Calculations on trigonal Sc2CF2 (P-3m1) (T = 600 K) with r2SCAN+rVV10 yield a median group speed of heat-carrying modes in the direction of best heat conduction of 3.4 km s⁻¹ and a median relaxation time of heat-carrying phonons along the highest-κ direction of 1.1 ps.